Computed values

HSE06 gives an Al–Mg defect pair (Al_Zr–Mg_Zr) in monoclinic zirconium dioxide a pairing energy (E_F at midgap, > 0 is attractive) of -0.12 eV and a pairing energy (E_F at the CBM, > 0 is attractive) of -0.12 eV. r2SCAN gives the (10-12) surface of AgScS2 (P-3m1) (ending in S over AgSc) an isotropic surface stress f (tensile positive) of 0.0 N/m. r2SCAN gives a (101)-oriented rutile titanium dioxide surface (P4_2/mnm) (top layer O, then Ti) a specific surface energy of 1.27 J/m². In the lab, TiO2 (rutile, P42/mnm) shows a mean surface energy of 2.2 J/m² (anhydrous surface). r2SCAN gives the (001) surface of SrP7 (P21/c) (ending in P over P, P, P, P and P) a specific surface energy of 0.70 J/m². r²SCAN+rVV10 gives a (10-1)-oriented Ba2 Ca1 S4 Sn1 surface (P2/m) (top layer S, then BaSn, from the bulk band edges) an ionization potential of 4.05 eV. r2SCAN gives a (010)-oriented Ge1 O6 S2 surface (P2_1/c) (top layer O, then O, S, O and Ge) a filled surface-state level above E_v of 1.33 eV and an isotropic surface stress f (tensile positive) of 0.4 N/m. HSE06 predicts that N incorporated on the Te sublattice (N_Te) in S1 Sb2 Te2 (R-3m) has a (0/-) acceptor level above the valence band of 0.00 eV and a (0/-) acceptor level below the conduction band of 0.46 eV. r2SCAN predicts that the Ta–vacancy pair moving on the Hf sublattice in polar orthorhombic hafnia (triply negative) (remark: this method missed its lab check) has a diffusion barrier along [0 0 1] of 2.75 eV. r2SCAN gives a (110)-oriented Cu9 Sn4 Sr1 surface (I4/mcm) (top layer a half-occupied layer of Sr, then Sn) a specific surface energy of 1.08 J/m². r2SCAN gives a (010)-oriented Ni2 P4 Sr1 surface (Fddd) (top layer 2 P, then SrNi2) a work function Φ of 3.85 eV. r2SCAN predicts that a (0001)-oriented Na1 S2 Tm1 surface (R-3m) (top layer a half-occupied layer of Na, then S) has a specific surface energy of 0.60 J/m². r2SCAN gives the (110) surface of Ba3Pt4Al4 (Cmcm) (ending in Ba over Pt) a specific surface energy of 0.70 J/m².